Simulation summary

r²SCAN+rVV10 gives a surface O atom (bonded to 2 Al, and to B of the adsorbate; 0.5 Å above the adsorbate-free surface's top heavy atom; one of 2 alike) beside reacted BCl3 (split into BCl2 (on Al and O) and Cl (on Al)) on clean (0001) face of Al₂O₃ in the alpha phase (adsorbed at an areal density of 0.73/nm²) (remark: other products may be lower) a shortest O-Al bond distance of 1.86 Å, a length of the longest oxygen–aluminum bond of 2.04 Å and a d(O–B_ads) of 1.40 Å.